{"compound": "Ru", "space_group": "No. 194", "system": "Os on Ru's site at the coherent twin boundary on (10-11)", "method": "r²SCAN", "Bader charge of Os at the tighter fault-plane site [e]": -0.10, "Os nearest-neighbour distance at the tighter fault-plane site [angstrom]": 2.528, "Bader charge of Os far from the fault [e]": -0.12, "nearest-neighbor distance of Os far from the fault [angstrom]": 2.643, "relaxation volume Ω_rel in the bulk-like region distant from the fault [Å³]": 0.6}